Calculated properties

At the RPBE ΔSCF on r²SCAN+rVV10 geometries level, a C atom (in C3H7O; bonded to 3 H and C; one of 2 alike) of the adsorbed product of the step Ti(OiPr)4 → Ti(OiPr)3* + OiPr* on clean TiN(100) surface (θ = 0.86 nm⁻²) (remark: not checked against measurements; not fully relaxed in its magnetic state; the product may have lower forms; a charge-transfer final state, so the main line may lie higher) shows a core-level C 1s binding-energy shift (relative to C bonded to 3 H and C in gaseous Ti(OiPr)4, after adding the adsorbate-free surface's work function) of -1.34 eV.
According to transition-state theory on RPBE, a single N adatom on Ni(100) (remark: the same calculation in r2SCAN+rVV10 missed its lab check on barriers) has a site-to-site jump frequency per path along the easiest direction at 25 °C of 3.4e-11 s⁻¹, a site-to-site jump frequency per path along the easiest direction at 100 °C of 1.6e-06 s⁻¹, a site-to-site jump frequency per path along the easiest direction at 250 °C of 0.33 s⁻¹ and a site-to-site jump frequency per path along the easiest direction at 400 °C of 290 s⁻¹.
At the r²SCAN ΔSCF on r²SCAN+rVV10 geometries level, a C atom (bonded to 3 H and N; one of 4 alike) of intact adsorbed SiMe2(NMe2)2 on amorphous Al2O3 surface with F at an areal density of 7.2 atoms/nm² (θ = 0.90 nm⁻²) (remark: not checked against measurements; one small patch, and a learned potential made the glass; the surface is metastable, as it has a lower form) shows a C 1s core-level binding energy minus that of C bonded to 3 H and one N in SiMe2(NMe2)2(g) of 1.53 eV, a C 1s XPS binding energy shift due to initial-state effects, relative to C attached to 3 H and N in bis(dimethylamino)dimethylsilane (BDMADMS) vapor of 2.34 eV and a relaxation part of the C 1s BE shift with respect to C bonded to 3 H and one N in gas-phase BDMADMS of -0.81 eV.
At the r2SCAN meta-GGA level, diffusion of the interstitial F along the coincidence interface of tetragonal MoSi2(110) with Si-terminated 3C-SiC(111) (4:9 supercell match, relative rotation 0.1°, with the strain (-2% and -2.3%) applied to SiC) (remark: this method missed its lab check; an idealized interface) shows a segregation energy relative to the same defect in bulk MoSi2 (negative = favourable) of -4.63 eV.
At the HSEsol level, the Sn–Zn complex (Sn_Ga–Zn_Ga) in monoclinic Ga2O3 (ground-state configuration in each charge state) (remark: the supercell may bias an open shell's anisotropy; not checked against measurements) shows an algebraically smallest eigenvalue of P_ij, the elastic dipole tensor, in the +1 charge state with E_F at the valence-band edge (positive if the crystal expands) of 9.3 eV, an intermediate principal value of the force dipole tensor (elastic dipole, positive for dilation of the crystal) in the +1 charge state, E_F at the valence band top of 11.7 eV and an elastic dipole tensor, max. principal value (q = +1, E_F at VBM, > 0 for expansion) of 12.7 eV.
At the PBEsol ΔSCF on r²SCAN+rVV10 geometries level, an O atom (in HORu; bonded to H and Ru; accepting an H bond from O) of the adsorbed product of the step O-Ru(EtCp)* + H2O + H2O → O-Ru(OH)* + EtCpH + H2O (earlier: Ru(EtCp)(dmpd) binds at O-H and loses dmpd as Hdmpd; dmpd = 2,4-dimethylpentadienyl) on silanol-terminated SiO2 (α-cristobalite, (101) face) with 4.9 single ≡Si–OH sites per nm² (θ = 0.61 nm⁻²) (remark: not checked against measurements; the product may have lower forms) shows an O 1s XPS peak shift in binding energy, referenced to O with 2 bonded H neighbours in H2O vapour of -2.04 eV.
According to HISS, a Si dangling bond (backed by two Si and one Ge, a model of the Pb1 centre) with added NH2 near the interface of SiO2 on pseudomorphic Si0.75Ge0.25(001) with the in-plane lattice constant of Si (located in Si0.75Ge0.25, interface 1 at a distance of 1.0 Å) (remark: one site in one model; the site was built around H, so may be tight; a lower structure may be missing; the passivant also bonds to other atoms; its depth differs with its charge; not checked against measurements) has an energy released on binding a free NH2 radical (positive if bound), charge 0 throughout of 3.71 eV, a NH2 dissociation energy to the free NH2 radical, Fermi level at the valence-band edge of Si0.75Ge0.25 of 3.71 eV, a binding energy relative to an isolated NH2 radical (positive if bound), E_F at the middle of the Si0.75Ge0.25 gap of 3.71 eV and an energy released on binding a free NH2 radical, E_F at the CBM of Si0.75Ge0.25 of 3.64 eV.
At the r2SCAN meta-GGA level, a Ga atom (bonded to 5 O; 2.51 Å from the defect) at an O vacancy holding one H (charge +1; as H on metal; the missing O was bonded to 3 Ga; nearest metals Ga at 1.6 Å, Ga at 2.7 Å, Ga at 3.2 Å, Ga at 3.4 Å and Zn at 3.4 Å) in a-Ga-Zn-O (cation ratio Ga:Zn = 2:1) (remark: such values missed their lab check; a learned potential made the glass) shows a ⁷¹Ga quadrupolar coupling constant C_Q of 24.1 MHz and an asymmetry parameter of the nuclear quadrupole interaction of 0.43.
According to optB88-vdW//rev-vdW-DF2, C–F bond scission in CF* to give C* and F* on Ru(0001) at a precoverage of 5.9 I/nm² (1.02 nm² surface supercell) (remark: the same calculation in rev-vdW-DF2 missed its lab check on clean surfaces' barriers) has an activation barrier relative to the adsorbed reactant of 1.08 eV, a reverse barrier height, E_b,rev, from products at infinite separation on the surface of 1.28 eV and an E_TS(covered) − E_TS(clean), both relative to the gas phase of 0.55 eV.
According to DLPNO-CCSD(T)/CBS//B3LYP-D4 plus ωB97M-V/SMD solvation, the aqueous reaction H2O + TiF3(OSi(OH)3) → Si(OH)4 + TiF3(OH) (undissociated molecules at 1 mol/L in pure water, no explicit solvent) (remark: checked against only a few measurements) has a reaction Gibbs energy Δ_rG at 25 °C of 0.3 kJ mol⁻¹.
According to DFT (PBEsol), the Cl interstitial in zinc-blende GaAs (defect charge of +1) (remark: from a small supercell, whose images affect the defect strongly; rough, as an atom is too loosely held to be harmonic) has an on-site force constant of Cl along the softest direction of 0.8 eV/Å², an on-site force constant of Cl along the intermediate principal axis of 5.0 eV/Å² and a largest eigenvalue of the on-site force-constant matrix of Cl of 15.8 eV/Å².
At the DFT (PBEsol) level, In diffusion along the fcc Cu Σ3[1-10](111) STGB (remark: the same calculation in r2SCAN missed its lab check) shows an energy difference between substitutional In and the most stable state of In there of 0.00 eV and an energy of substitutional In paired with an Cu-site vacancy, relative to the lowest-energy In state there of 0.95 eV.
At the r²SCAN with a full core hole level, an O atom (of a hydroxyl; neighbours Zn at 1.94 Å (which has 4 O), Zn at 1.99 Å (5 O), Zn at 2.07 Å (5 O); H at 0.991 Å; 0.99 Å from the defect) at interstitial H (charge +1; as a hydroxyl; nearest metals Zn at 2.3 Å, Zn at 2.4 Å, Zn at 2.5 Å, Ga at 2.8 Å and Zn at 2.8 Å) in amorphous In-Ga-Zn oxide (In:Ga:Zn = 1:3:6) (1 eV broadening, energy scale calibrated to ZnO's measured peak) (remark: such values missed their lab check; a learned potential made the glass) shows an O K-edge absorption threshold (taken at a cross-section of 0.25 Mb) of 534.04 eV, a centre of gravity of the oxygen K-edge X-ray absorption spectrum over 528–548 eV of 539.78 eV, an O K-edge XANES peak energy (peak 1 of 2) of 537.1 eV and an energy of the 2nd of 2 peaks in the O K-edge XANES of 539.3 eV.
According to r²SCAN on r²SCAN+rVV10 geometries, a C atom (bonded to 3 H and C; one of 4 alike) of intact adsorbed SiH3(NiPr2) on bare m-ZrO2(-111) surface (θ = 0.75 nm⁻²) has an initial-state Bader charge of C (no core hole) of -0.01 e, a q_Bader(C) with the core hole (hole charge included) of -1.10 e, a Bader electron gain ΔN of the adsorbate in response to core ionization (overestimates the transferred charge) of 0.15 and a range of initial-state C 1s core-level shifts among like atoms (max − min) of 0.16 eV.
According to HSE06 hybrid DFT, La on Hf's site next to interstitial H in HfO2 (Pca21) (charge +1, spin 1/2, about C1 symmetry, nucleus: Hf with 7 O at 2.02 to 2.26 Å, 4.02 Å from the atom with the most spin) (remark: a lower, rearranged state exists; the electron may be partly the host's own) has a net unpaired spin inside the atomic Voronoi polyhedron of 0.007 electrons, a p-orbital spin population in the atom's PAW sphere of 0.002 electrons and a d-projected spin magnetization within the atom's PAW sphere of 0.003 electrons.
At the r²SCAN+rVV10 level, the reaction NH3(g) → NH2* + H* (dissociative adsorption; NH2 goes to the B atom and H to the N atom) at two bonded surface atoms (bare B and bare N) on clean GaN(10-10) (1.32 nm² cell) (remark: this method missed its lab check on barriers; a higher saddle may lie on the way) shows a relative energy of the transition state (zero = separated reactants) of 0.03 eV and a reverse activation energy of 1.28 eV.
According to harmonic transition-state theory on r²SCAN+rVV10//rev-vdW-DF2, CH3CH2OH* → CH3CHOH* + H* on Mo(110) precovered with 10.7 CO/nm² (1.12 nm² surface supercell) (remark: the same calculation in rev-vdW-DF2 missed its lab check on clean surfaces' barriers) has a log10 of the forward rate coefficient in s⁻¹ at 200 °C of 3.0, a log10 of the forward rate coefficient in s⁻¹ at 300 °C of 4.7, a log10 of the forward rate coefficient in s⁻¹ at 400 °C of 5.8 and a log10 of the reactive sticking probability at 300 °C, assuming no blocking by the layer of -7.7.
At the B2GP-PLYP-D3(BJ)//ωB97X-D3(BJ) level, the gas-phase dissociative ionization e⁻ + CrCp(CO)2(NO) → CrCp(CO)(NO) + CO⁺ + 2 e⁻ (remark: not checked against measurements; the double hybrid and the other functionals disagree) shows a reaction threshold energy from thermochemistry at 0 K of 17.86 eV.
At the r2SCAN meta-GGA level, the W interstitial in inverse spinel Zn2SnO4 (P4122, #91) (remark: the guest may have taken a host atom's site; this charge state isn't settled) shows a nearest-neighbor W-O distance (charge state +6) of 1.83 angstrom, a nearest-neighbor W-O distance (charge state +5) of 1.90 angstrom and a nearest-neighbor W-O distance (charge state +4) of 1.96 angstrom.
At the r²SCAN on r²SCAN+rVV10 geometries level, a surface Al atom (bonded to 8 Al, and to O of the adsorbate; 0.3 Å above the adsorbate-free surface's top heavy atom; one of 2 alike) beside the adsorbed product of the step Cu(acac)2 → Cu(acac)* + acac* on bare Al(111) slab (θ = 0.91 nm⁻²) (remark: the product may have lower forms) shows an initial-state Bader charge of Al (no core hole) of 0.74 e and a q_Bader(Al) with the core hole (hole charge included) of -0.49 e.
According to harmonic transition-state theory on RPBE//rev-vdW-DF2, the reaction Rh(cod)* + O* → Rh(cyclo[CH2CH2CHCHCH2CHCHCH])* + OH* on Rh(100) (cod: 1,5-cyclooctadiene) has a 200 °C forward rate constant per site at unit coverages, log10(k/s⁻¹) of 1.2, a 300 °C forward rate constant per site at unit coverages, log10(k/s⁻¹) of 3.2, a 400 °C forward rate constant per site at unit coverages, log10(k/s⁻¹) of 4.6 and a common logarithm of the rate constant of the back reaction in s⁻¹ per site, at 300 °C and unit coverages of 7.6.
At the r²SCAN ΔSCF on r²SCAN+rVV10 geometries level, a Cl atom (bonded to Si, and to Si of the surface; Cl-Si 2.22 Å, Cl-surface Si 2.25 Å; one of 2 alike) of intact adsorbed SiHCl3 on adsorbate-free β-Si3N4(0001) (θ = 0.67 nm⁻²) (remark: its lab check passed, but had no case like this; the surface is metastable, as it has a lower form; at best metastable, as a reacted form is lower) shows a Cl 2p3/2 binding energy (referenced to the vacuum level of the adsorbate-free surface, calibrated to one measured line) of 206.61 eV.
According to r²SCAN molecular dynamics, one impact of a neutral 15 eV Ar atom on Si0.5Ge0.5(100)-p(2×2) (clean, buckled dimers) (θ = 0°, aim point 0.1 Å from the topmost Si, impact parameter 0.10 Å to an Si at depth 0.9 Å and 1.97 Å to an Ge at depth 3.1 Å, T = 0 K, depth positive below the host's top atom, negative above) (remark: one trajectory, not a mean) has a rise in potential energy 294.9 fs into the simulation of 8.63 eV and a rise in potential energy 504.6 fs into the simulation of 5.29 eV.
At the DFT (PBEsol) level, a 4-atom Sb nanocluster on a single-layer 1T-PtSe2 nanosheet (lowest total energy among the structures sampled, no cluster-surface reaction) (remark: the same calculation in r2SCAN+rVV10 missed its lab check) shows a binding energy per atom relative to free atoms (positive = bound) of 2.71 eV and an E_2 + E_2 − E_N (adsorbed clusters, N the total number of atoms) of 2.65 eV.